First-principles data

Within PBEsol+D3, CdZn5S3Se3 (P3m1) is found to have a mean atomic volume of 21.5 Å³ per atom.